Computed values

Hf₄Pt₃Au in Pm was studied in DFT (r2SCAN), where its plasma frequency equals 2.95 eV, its rms Fermi velocity equals 3.57 ×10⁵ m/s, its resistivity times mean free path equals 21.9 ×10⁻¹⁶ Ω m², its lowest plasma frequency equals 2.27 eV, its highest plasma frequency equals 3.85 eV and its resistivity times mean free path along best axis equals 13.6 ×10⁻¹⁶ Ω m².
Ca6Ir2Ag in Immm was studied in DFT (r2SCAN), where its resistivity times mean free path along worst axis equals 36.5 ×10⁻¹⁶ Ω m².
KAgOsBr₆ in P312 was studied in r2SCAN+rVV10, where its magnetic moment equals 0.0 μB/atom.
CsBaPO₄ in P2₁/m was studied in DFT (r2SCAN), where its electron mass (at 24° from the normal to the bc plane) equals 0.46 m_e, its electron mass (along b) equals 0.50 m_e and its electron mass (at 8° from [10−1]) equals 0.53 m_e.
Within r2SCAN+U, Zn₂CoO₄ in P4₁22 is found to have a formation energy of -1.4 eV/atom.
Sr₄PtCu₃ in Pmm2 was studied in DFT (r2SCAN), where its width of hyperbolic range equals 0.00 eV and its mean interband ε2 from 800 to 2500 nm equals 20.
C₃₀H₃₂N₂ in P1̄ was studied in r2SCAN+rVV10, where its field gradient Vzz (N) equals -11.4 ×10²¹ V/m², its field gradient's asymmetry (N) equals 0.01, its quadrupole coupling size (N) equals 5.65 MHz and its highest NQR line (N) equals 4.26 MHz.
RbBiHgF6 in P312 was studied in DFT (r2SCAN), where its energy above hull equals 79 meV/atom, its cohesive energy equals 3.28 eV/atom, its density equals 5.33 g/cm³ and its formation energy with spin-orbit coupling equals -2.236 eV/atom.